HSE gives Ba3CaTe4 in Cmmm, orthorhombic (remark: doubtful) an electron effective mass m* of 0.38 m_0.